{"compound": "AlMo₃O₆", "space_group": "R32", "method": "r2SCAN", "mass density [g cm⁻³]": 6.82, "energy relative to the most stable decomposition products [meV per atom]": 31, "cohesion energy [eV per atom]": 5.97, "DOS at EF [per eV per atom]": 0.09}